Q: What does the learned potential PET-MAD (on structures that it relaxed and DFT didn't) give for LuOF (Fddd) (ion: F, by: vacancy)?
A: The migration barrier for F by vacancies, by a learned potential is 0.12 eV.

Q: What does DFT (r2SCAN) give for Ni6Ge2Si (P-62m)?
A: The formation energy is -0.36 eV/atom.

Task: estimate the VASP (RPBE) result for Pt3In/Re(0001) at −1% strain, 200 °C.
Answer: lowest exchange energy with the second layer 1.06 eV, M-CO stretch of atop CO 428 cm⁻¹, C-O stretch of atop CO 2047 cm⁻¹, desorption temperature 186 K and CO coverage 0.00 ML

Q: What does DFT (r2SCAN) give for B2 PdLu?
A: The density is 11.72 g/cm³, the energy above competing phases is 7 meV/atom, the cohesive energy is 5.16 eV/atom and the states at Fermi level is 0.52 per eV per atom.

Q: What does r²SCAN+rVV10 give for verbeekite (PdSe2)?
A: The formation energy is -0.33 eV/atom.

Task: estimate the hybrid DFT (HSE06) result for AlSBr (I212121).
Answer: computed band gap 4.26 eV

Task: estimate the HSE06, with the vacuum from r²SCAN+rVV10 result for the (0001) face of ZrNBr (R-3m).
Answer: ionisation energy by HSE06 6.65 eV and electron affinity by HSE06 at the most stable face 4.32 eV

Q: What does DFT (r2SCAN) give for the (10-10) surface of Ni5GaSb3 (P-6m2) (no spin)?
A: The surface energy is 1.28 J/m2.

Q: What does DFT (r2SCAN) give for Ti4Cd5N3 (titanium cadmium nitride) (P63/mmc)?
A: The density is 7.52 g/cm³, the energy above competing phases is 17 meV/atom, the cohesive energy is 4.23 eV/atom and the states at Fermi level is 0.35 per eV per atom.

Q: What does r²SCAN+rVV10 give for NpO3F (Immm)?
A: The formation energy is -2.73 eV/atom.

Q: What does r²SCAN+rVV10 give for the (211) face of K3Ir4Ge4 (potassium iridium germanide) (I-43m)?
A: The surface energy is 1.03 J/m2.

Task: estimate the DFT (r2SCAN) result for Sc3Ni5 (Cmmm).
Answer: volume 14.0 Å³/atom